Calculated properties

Calculations on orthorhombic Ca2PdO4 in Pbam, No. 55 with DFT (r2SCAN) yield a strongest infrared line wavenumber of 418 cm⁻¹, an intensity of the strongest infrared line of 977 km/mol, a sum of IR intensities of 4560 km/mol and a wavenumber of the highest-lying longitudinal polar phonon of 625 cm⁻¹. With r2SCAN+rVV10 and r2SCAN, we obtain for tetragonal Cu2MgSnTe4 in I-42m, No. 121 a strongest infrared line wavenumber of 238 cm⁻¹, an intensity of the strongest infrared line of 474 km/mol, a sum of IR intensities of 985 km/mol and a wavenumber of the highest-lying longitudinal polar phonon of 281 cm⁻¹. Calculations on Ag2MgSnS4 in I-4 with DFT (r2SCAN) yield a strongest infrared line wavenumber of 319 cm⁻¹, an intensity of the strongest infrared line of 716 km/mol, a sum of IR intensities of 2118 km/mol and a wavenumber of the highest-lying longitudinal polar phonon of 384 cm⁻¹. With r2SCAN+U and HSE06, we obtain for cubic In7IrVO8 in F-43m, No. 216 a strongest infrared line wavenumber of 381 cm⁻¹, an intensity of the strongest infrared line of 6317 km/mol, a sum of IR intensities of 14561 km/mol and a wavenumber of the highest-lying longitudinal polar phonon of 639 cm⁻¹. With r2SCAN+U and HSE06, we obtain for cubic Ba4MnSn3O12 in Im-3m, No. 229 a strongest infrared line wavenumber of 238 cm⁻¹, an intensity of the strongest infrared line of 9043 km/mol, a sum of IR intensities of 19988 km/mol and a wavenumber of the highest-lying longitudinal polar phonon of 729 cm⁻¹. With PBEsol+U, we obtain for triclinic CuWO4 a strongest infrared line wavenumber of 734 cm⁻¹, an intensity of the strongest infrared line of 1285 km/mol, a sum of IR intensities of 6356 km/mol and a wavenumber of the highest-lying longitudinal polar phonon of 924 cm⁻¹. Calculations on rhombohedral RbPt2S3 in R-3m, No. 166 with DFT (r2SCAN) yield a strongest infrared line wavenumber of 322 cm⁻¹, an intensity of the strongest infrared line of 308 km/mol, a sum of IR intensities of 417 km/mol and a wavenumber of the highest-lying longitudinal polar phonon of 333 cm⁻¹. Calculations on orthorhombic SrYAgSe3 in Cmcm, No. 63 with r2SCAN+rVV10 and r2SCAN yield a strongest infrared line wavenumber of 136 cm⁻¹, an intensity of the strongest infrared line of 451 km/mol, a sum of IR intensities of 1394 km/mol and a wavenumber of the highest-lying longitudinal polar phonon of 221 cm⁻¹. Calculations on monoclinic Ag2VO(P2O7) in P2_1/c, No. 14 with r2SCAN+U and HSE06 yield a strongest infrared line wavenumber of 1058 cm⁻¹, an intensity of the strongest infrared line of 1337 km/mol, a sum of IR intensities of 10261 km/mol and a wavenumber of the highest-lying longitudinal polar phonon of 1211 cm⁻¹. Calculations on wurtzite-derived Zn3WN4 with DFT (r2SCAN) yield a strongest infrared line wavenumber of 694 cm⁻¹, an intensity of the strongest infrared line of 1933 km/mol, a sum of IR intensities of 7884 km/mol and a wavenumber of the highest-lying longitudinal polar phonon of 890 cm⁻¹. Calculations on monoclinic Ca5N2S2 in C2/m, No. 12 with DFT (r2SCAN) yield a strongest infrared line wavenumber of 381 cm⁻¹, an intensity of the strongest infrared line of 1574 km/mol, a sum of IR intensities of 6644 km/mol and a wavenumber of the highest-lying longitudinal polar phonon of 498 cm⁻¹. Calculations on Sr2ZnO3 in C2/c with DFT (r2SCAN) yield a strongest infrared line wavenumber of 261 cm⁻¹, an intensity of the strongest infrared line of 379 km/mol, a sum of IR intensities of 3337 km/mol and a wavenumber of the highest-lying longitudinal polar phonon of 668 cm⁻¹. Calculations on cubic Li3Bi in Fm-3m with DFT (r2SCAN) yield a strongest infrared line wavenumber of 155 cm⁻¹, an intensity of the strongest infrared line of 1528 km/mol, a sum of IR intensities of 1561 km/mol and a wavenumber of the highest-lying longitudinal polar phonon of 317 cm⁻¹. Calculations on CsLaS2 in R-3m with r2SCAN+rVV10 and r2SCAN yield a strongest infrared line wavenumber of 164 cm⁻¹, an intensity of the strongest infrared line of 1214 km/mol, a sum of IR intensities of 1541 km/mol and a wavenumber of the highest-lying longitudinal polar phonon of 279 cm⁻¹. With r2SCAN+U and HSE06, we obtain for InV2O6 in P-1 a strongest infrared line wavenumber of 576 cm⁻¹, an intensity of the strongest infrared line of 3175 km/mol, a sum of IR intensities of 13038 km/mol and a wavenumber of the highest-lying longitudinal polar phonon of 940 cm⁻¹. Calculations on trigonal ZnS in P3m1, No. 156 with DFT (r2SCAN) yield a strongest infrared line wavenumber of 274 cm⁻¹, an intensity of the strongest infrared line of 291 km/mol, a sum of IR intensities of 533 km/mol and a wavenumber of the highest-lying longitudinal polar phonon of 343 cm⁻¹. Measurements on ZnS (phase not stated) find a zone-centre LO phonon of 349.2 cm⁻¹. Calculations on tetragonal K2PbP4O12 in I-4, No. 82 with DFT (r2SCAN) yield a strongest infrared line wavenumber of 954 cm⁻¹, an intensity of the strongest infrared line of 3764 km/mol, a sum of IR intensities of 12483 km/mol and a wavenumber of the highest-lying longitudinal polar phonon of 1314 cm⁻¹. Calculations on triclinic Sb16Se21S3 in P-1, No. 2 with r2SCAN+rVV10 and r2SCAN yield a strongest infrared line wavenumber of 84 cm⁻¹, an intensity of the strongest infrared line of 4457 km/mol, a sum of IR intensities of 21540 km/mol and a wavenumber of the highest-lying longitudinal polar phonon of 314 cm⁻¹. Calculations on triclinic TmWO4Cl in P-1, No. 2 with DFT (r2SCAN) yield a strongest infrared line wavenumber of 911 cm⁻¹, an intensity of the strongest infrared line of 1270 km/mol, a sum of IR intensities of 4928 km/mol and a wavenumber of the highest-lying longitudinal polar phonon of 1010 cm⁻¹. With DFT (r2SCAN), we obtain for K2Ag2GeS4 in Fddd a strongest infrared line wavenumber of 348 cm⁻¹, an intensity of the strongest infrared line of 469 km/mol, a sum of IR intensities of 1825 km/mol and a wavenumber of the highest-lying longitudinal polar phonon of 386 cm⁻¹. Calculations on triclinic Sr2As6O11 in P1, No. 1 with DFT (r2SCAN) yield a strongest infrared line wavenumber of 560 cm⁻¹, an intensity of the strongest infrared line of 1306 km/mol, a sum of IR intensities of 12158 km/mol and a wavenumber of the highest-lying longitudinal polar phonon of 876 cm⁻¹. With r2SCAN+rVV10 and r2SCAN, we obtain for monoclinic Sr3Sn2As4 in P2_1/c, No. 14 a strongest infrared line wavenumber of 141 cm⁻¹, an intensity of the strongest infrared line of 343 km/mol, a sum of IR intensities of 2216 km/mol and a wavenumber of the highest-lying longitudinal polar phonon of 246 cm⁻¹. With DFT (r2SCAN), we obtain for monoclinic Pb4Zr3TiO12 in Pm, No. 6 a strongest infrared line wavenumber of 498 cm⁻¹, an intensity of the strongest infrared line of 2849 km/mol, a sum of IR intensities of 28683 km/mol and a wavenumber of the highest-lying longitudinal polar phonon of 774 cm⁻¹. With DFT (r2SCAN), we obtain for tetragonal Cu2CdSiSe4 in I-42m, No. 121 a strongest infrared line wavenumber of 375 cm⁻¹, an intensity of the strongest infrared line of 675 km/mol, a sum of IR intensities of 1477 km/mol and a wavenumber of the highest-lying longitudinal polar phonon of 421 cm⁻¹. With r2SCAN+U and HSE06, we obtain for orthorhombic CsVOF3 in Pbam, No. 55 a strongest infrared line wavenumber of 472 cm⁻¹, an intensity of the strongest infrared line of 419 km/mol, a sum of IR intensities of 2020 km/mol and a wavenumber of the highest-lying longitudinal polar phonon of 1045 cm⁻¹. Calculations on monoclinic TeSeO4 in Cc, No. 9 with DFT (r2SCAN) yield a strongest infrared line wavenumber of 561 cm⁻¹, an intensity of the strongest infrared line of 1678 km/mol, a sum of IR intensities of 7077 km/mol and a wavenumber of the highest-lying longitudinal polar phonon of 843 cm⁻¹. Calculations on antiperovskite Sr3GeO in Pnma, No. 62 with r2SCAN+rVV10 and r2SCAN yield a strongest infrared line wavenumber of 272 cm⁻¹, an intensity of the strongest infrared line of 616 km/mol, a sum of IR intensities of 2864 km/mol and a wavenumber of the highest-lying longitudinal polar phonon of 371 cm⁻¹. Calculations on monoclinic BaCaFeN2 in C2/m, No. 12 with r2SCAN and HSE06 yield a strongest infrared line wavenumber of 584 cm⁻¹, an intensity of the strongest infrared line of 1512 km/mol, a sum of IR intensities of 3408 km/mol and a wavenumber of the highest-lying longitudinal polar phonon of 683 cm⁻¹. Calculations on orthorhombic Ba3PtS2 in Immm, No. 71 with r2SCAN+rVV10 and r2SCAN yield a strongest infrared line wavenumber of 169 cm⁻¹, an intensity of the strongest infrared line of 612 km/mol, a sum of IR intensities of 1876 km/mol and a wavenumber of the highest-lying longitudinal polar phonon of 242 cm⁻¹. With r2SCAN+U and HSE06, we obtain for hexagonal Ba3Fe2TeO9 in P6_3mc, No. 186 a strongest infrared line wavenumber of 597 cm⁻¹, an intensity of the strongest infrared line of 2289 km/mol, a sum of IR intensities of 12722 km/mol and a wavenumber of the highest-lying longitudinal polar phonon of 742 cm⁻¹. With r2SCAN and HSE06, we obtain for MnV4Se8 in F-43m a strongest infrared line wavenumber of 215 cm⁻¹, an intensity of the strongest infrared line of 635 km/mol, a sum of IR intensities of 1054 km/mol and a wavenumber of the highest-lying longitudinal polar phonon of 320 cm⁻¹. Calculations on KMgP3O9 in P-6c2 with DFT (r2SCAN) yield a strongest infrared line wavenumber of 1262 cm⁻¹, an intensity of the strongest infrared line of 1924 km/mol, a sum of IR intensities of 8884 km/mol and a wavenumber of the highest-lying longitudinal polar phonon of 1351 cm⁻¹.